Simulation summary

Ba₂Au (I4/mcm) / r2SCAN meta-GGA / volume: 41.1 Å³/atom
orthorhombic indium monosulfide, Rh incorporated on the In sublattice, 12.5% Rh / DFT (PBEsol) / lattice constant a: 3.832 Å / lattice constant b: 11.31 Å / lattice constant c: 3.841 Å / mean distance from the doped site to its 4 nearest neighbours: 2.428 Å / change in volume per atom: -9.850 %
KLuO₂ (R-3m), (11-20) surface, 8.4 Å film / HSE06 hybrid DFT / electron affinity: 1.13 eV
MgRuIrGe (F-43m) / WC (remark: doubtful: it includes the strain energy of another functional's geometry) / energy of formation: -0.30 eV/atom
ZrCrNi4 (F-43m), neutral Ni-on-Cr antisite, 24-atom cell / DFT (PBEsol) (remark: not the ground state) / mean outward shift of the defect site's first shell of neighbours: -0.015 Å / largest shift of a host atom: 0.079 Å
Sr₅Cu₂O₈ (I4/mmm), neutral N interstitial, 45-atom cell / vdW-DF-cx (remark: doubtful) / net spin moment of the cell: 0.001 μB / largest spin moment on one atom: 0.000 μB
Hf₅Rh₄Cu (P4/mmm), (110) surface, 4.6 Å film / r2SCAN meta-GGA (remark: doubtful) / density of states within about 0.2 eV of the Fermi level: 0.691 states/eV per atom
Ca₂CoNi₃P₄ (P-4m2), neutral Ca vacancy, 40-atom cell / HSE06 hybrid DFT (remark: doubtful) / net spin moment of the cell: 11.44 μB
TaSn₂PtSe₈ (P3m1), S incorporated on the Se sublattice (site 5 of 8), 1 in 32 / r2SCAN+rVV10 / substitution energy: -0.07 eV
Hf₃VS₄Se₄ (Pm), isolated sheet, 2 layers / HSE06+D3(BJ) / net moment: 0.08 μB/atom
sanmartinite (zinc tungstate), Si incorporated on the Zn sublattice, 1 in 4 / HSE06 hybrid DFT / lattice constant a: 4.571 Å / lattice constant b: 5.625 Å / lattice constant c: 4.924 Å / mean distance from the doped site to its 6 nearest neighbours: 1.851 Å / change in volume per atom: -4.458 %
Rb₂AgCrCl₆ (Fm-3m), neutral Rb antisite on the Ag site, 40-atom cell, from the pure elements / HSE06 hybrid DFT (remark: doubtful: it includes the strain energy of another functional's geometry) / defect formation energy: -2.12 eV